| compound | space group | system | functional | surface energy γ [J/m^2] |
|---|---|---|---|---|
| ottemannite Sn2S3 | Pnma | (103) surface | r2SCAN+rVV10 | 0.28 |